Computed values

Crystal & Space group & System & Method & Remark & Electron affinity [eV] & experimental value \\
\hline
GaInPSb (11-20) surface & P3m1 & 8.4-Å-thick slab & PBEsol & - & 3.90 & - \\
NaCl-type gallium nitride (0 0 1) surface & - & 8.5-Å-thick slab & r2SCAN+D3(BJ) & - & 4.31 & GaN (P63mc): electron affinity 4.1 eV \\
zinc-blende CuCl & F-43m & (110) surface, 11.2 Å film & r2SCAN & - & 3.69 & - \\
calcium chloride & - & (111) slab, t ≈ 8 Å, outermost Cl atoms replaced with Br & HSE06@PBE & - & 2.04 & - \\
rutile manganese(II) fluoride (0 0 1) surface & - & 9.9-Å-thick slab & PBEsol & not the ground state & 2.92 & - \\
Ag2ReCl6 & R-3 & 2D form, 2 layers thick & LDA & - & 5.88 & - \\
AlInPAs (11-20) surface & R3m & 4.0-Å-thick slab & LDA & - & 3.94 & - \\
ilmenite (FeTiO3) & - & (0001)-oriented surface, 9.2-Å-thick slab & r2SCAN & - & 3.95 & - \\
3C-silicon carbide (1 1 0) surface & F-43m & hydrogen-terminated film, 15.4 Å thick & PBE & - & 3.38 & - \\
matlockite-type SrFBr & P4/nmm & (100) surface, 8.4 Å film & PBEsol & - & 1.63 & - \\
germanium-I (1 1 1) surface & - & hydrogen-terminated film, 19.7 Å thick & r2SCAN & - & 3.90 & - \\
InGaSSe & P3m1 & sheet, 4 layers & MS2 & - & 4.62 & - \\
HAlO2 & - & 2D form & PBEsol & - & 1.39 & - \\
Sb3AsN4 & - & 2D form & LDA & doubtful: it relaxed to a cell whose proportions differ from the given one's by over 8% & 3.11 & - \\
chalcopyrite silver indium selenide (1 1 0) surface & I-42d & 6.4-Å-thick slab & r2SCAN & - & 4.16 & - \\
tin dioxide (0001) surface & P3221 & 6.4-Å-thick slab & LDA & - & 6.48 & SnO2 (rutile, P42/mnm): electron affinity 4.5 eV (approximate, from conduction band minimum versus vacuum) \\
GeSiO4 & P21 & (001) surface, 21.4 Å film & PBE & - & 5.50 & - \\
SnGeSi4 (0 1 0) surface & Imm2 & hydrogen-terminated film, 8.1 Å thick & HSE06 & - & 3.32 & - \\
Ga6SeS5 & - & 2D form & LDA & doubtful & 3.66 & - \\
Ga2InAs3 (1 0 0) surface & Imm2 & 10.2-Å-thick slab & PBE & - & 4.10 & - \\
ZnSiN2 & R3m & (11-20) surface, 6.2 Å film & PBE & - & 4.24 & - \\
SnSi2Ge3 (1 0 0) surface & I-4m2 & hydrogen-terminated film, 8.1 Å thick & HSE06 & - & 3.22 & - \\
TlBiS2 & R-3m & (11-20) surface, 8.3 Å film & HSE06@PBE & - & 3.09 & - \\
Nb2O5 & P21/m & sheet, 2 layers & PBE & - & 6.55 & Nb2O5 (phase not stated): electron affinity 4.25 eV \\